1. Sr5Si3 [I4/mcm]: DFT (r2SCAN) mean Bader basin volume V_Bader of Sr 23.4 Å^3, mean Bader basin volume V_Bader of Si 47.2 Å^3